Calculated properties

ZrMn6GaSn5 (P-6m2) was studied in r²SCAN, where its largest atomic moment equals 3.52 μB, its magnetisation equals 0.00 T, its size of the spin polarisation at Fermi level equals 0.00 % and its lead of parallel spins over the best other order equals -11 meV per magnetic atom.
Sc3ZrO (P6_3/mmc, No. 194) was studied in r²SCAN, where its largest atomic moment equals 0.64 μB, its magnetisation equals 0.00 T, its size of the spin polarisation at Fermi level equals 0.00 % and its lead of parallel spins over the best other order equals -41.2 meV per magnetic atom.
Within GGA-PBEsol, Fe5Pt3 (Cmmm, No. 65) is found to have a largest atomic moment of 2.77 μB, a magnetisation of 1.65 T, a size of the spin polarisation at Fermi level of 51 % and a lead of parallel spins over the best other order of 10 meV per magnetic atom.
Within r²SCAN, Ce2Ni3Ru3B4 (P6/mmm, No. 191) is found to have a largest atomic moment of 0.70 μB, a magnetisation of 0.14 T, a size of the spin polarisation at Fermi level of 35 % and a lead of parallel spins over the best other order of 8 meV per magnetic atom.
Within r²SCAN, Fe3Ir4 (I4/mmm) (remark: the magnetic order is undecided) is found to have a largest atomic moment of 3.16 μB, a magnetisation of 0.35 T, a size of the spin polarisation at Fermi level of 8 % and a lead of parallel spins over the best other order of 0.0 meV per magnetic atom.
Within r²SCANh, Ca8Mg8GeO4(AsO4)7F8 (C2, No. 5) (remark: the magnetic order is undecided) is found to have a largest atomic moment of 0.42 μB and a magnetisation of 0.02 T.
Within r²SCAN, Zr3Co (P-3m1) (remark: the magnetic order is undecided) is found to have a largest atomic moment of 1.38 μB, a magnetisation of 0.00 T, a size of the spin polarisation at Fermi level of 0.00 % and a lead of parallel spins over the best other order of -1 meV per magnetic atom.
Within r²SCAN, Ti3CuS (Cmcm) (remark: the magnetic order is undecided) is found to have a largest atomic moment of 0.31 μB, a magnetisation of 0.00 T, a size of the spin polarisation at Fermi level of 0.00 % and a lead of parallel spins over the best other order of 0.0 meV per magnetic atom.
CrSi23O48 (P1) was studied in r²SCAN (remark: the magnetic order is undecided), where its largest atomic moment equals 1.47 μB, its magnetisation equals 0.01 T and its lead of parallel spins over the best other order equals 0.0 meV per magnetic atom.
Within r²SCAN+U, Mo2(PO4)(P2O7) (C2, No. 5) is found to have a largest atomic moment of 1.66 μB, a magnetisation of 0.00 T and a lead of parallel spins over the best other order of -11 meV per magnetic atom.
Li4Cu3Mn3Sn2O16 (Cm) was studied in r²SCAN (remark: the magnetic order is undecided), where its largest atomic moment equals 2.49 μB, its magnetisation equals 0.26 T, its size of the spin polarisation at Fermi level equals 23 % and its lead of parallel spins over the best other order equals -23 meV per magnetic atom.
Within r²SCAN+U, Sr3LaCo2O8 (Amm2, No. 38) is found to have a largest atomic moment of 2.84 μB, a magnetisation of 0.00 T and a lead of parallel spins over the best other order of -2 meV per magnetic atom. As measured, La0.5Sr1.5CoO4 (alloy, K2NiF4 type, I4/mmm) has a saturation moment per atom of 0.071 μB (extrapolated to 0 K, vibrating sample magnetometer).